Simulation summary

We ran DFT-r2SCAN on tetragonal Rb$_2$KHfOF$_5$ (I4mm) and found that its electron density of states mass is 0.53 m_e, its effective density of conduction states at 300 K is 9.6e+18 per cm³, its distance to the next conduction band is 1.09 eV, its hole mass is 9.2 m_e, its hole density of states mass is 14 m_e and its effective density of valence states at 300 K is 1.3e+21 per cm³.

We ran r2SCAN+U on Ba4YFe3O12 (P-1) and found that its electron density of states mass is 5.0 m_e, its effective density of conduction states at 300 K is 2.8e+20 per cm³, its distance to the next conduction band of its spin is 0.24 eV, its hole mass is 1.7 m_e, its hole density of states mass is 2.0 m_e and its effective density of valence states at 300 K is 6.9e+19 per cm³.

When CuWO4 (P21/c) is calculated with DFT-r2SCAN, the electron density of states mass is 1.3 m_e, the effective density of conduction states at 300 K is 3.7e+19 per cm³, the distance to the next conduction band of its spin is 0.00 eV, the hole mass is 6.9 m_e, the hole density of states mass is 11 m_e and the effective density of valence states at 300 K is 8.7e+20 per cm³.

We ran DFT-r2SCAN on Sc6WO12 (R-3) and found that its electron density of states mass is 12 m_e, its effective density of conduction states at 300 K is 1e+21 per cm³, its distance to the next conduction band is 0.06 eV, its hole mass is 2.4 m_e, its hole density of states mass is 2.8 m_e and its effective density of valence states at 300 K is 1.2e+20 per cm³.

We ran r2SCAN+U on rhombohedral PbCu$_2$MnCl$_6$ (R$\bar{3}$) and found that its electron density of states mass is 0.81 m_e, its effective density of conduction states at 300 K is 1.8e+19 per cm³, its distance to the next conduction band of its spin is 0.23 eV, its hole mass is 9.5 m_e, its hole density of states mass is 10 m_e and its effective density of valence states at 300 K is 8e+20 per cm³.

When C8H6BrNS2 (#4) is calculated with r2SCAN+rVV10, the electron density of states mass is 9.2 m_e, the effective density of conduction states at 300 K is 7e+20 per cm³, the distance to the next conduction band is 0.00 eV, the hole mass is 5.5 m_e, the hole density of states mass is 7.7 m_e and the effective density of valence states at 300 K is 5.4e+20 per cm³.

When triclinic C$_{18}$H$_{12}$N$_4$ (P$\bar{1}$) is calculated with r2SCAN+rVV10, the electron density of states mass is 3.3 m_e, the effective density of conduction states at 300 K is 1.5e+20 per cm³, the distance to the next conduction band is 1.02 eV, the hole mass is 0.86 m_e, the hole density of states mass is 2.8 m_e and the effective density of valence states at 300 K is 1.2e+20 per cm³.

We ran DFT-r2SCAN on orthorhombic KClO$_3$ (Pnma) and found that its electron density of states mass is 8.2 m_e, its effective density of conduction states at 300 K is 5.9e+20 per cm³, its distance to the next conduction band is 0.00 eV, its hole mass is 11 m_e, its hole density of states mass is 20 m_e and its effective density of valence states at 300 K is 2.3e+21 per cm³.